Calculated properties

crystal & case & functional & remark & highest-frequency Γ mode without LO–TO splitting [cm-1] & measured \\
\hline
BC8 silicon & pressurized to 4 GPa & SG4 & without LO-TO splitting & 511 & Si (diamond, Fd-3m) at ambient pressure: highest zone-centre phonon 521 cm⁻¹ (Raman scattering) \\